NH4H2PO3 (P21/c): calculated and measured properties

Density: calculated: r2SCAN+rVV10 1.78 g/cm³ | experiment: 1.672 g/cm³ (monoclinic)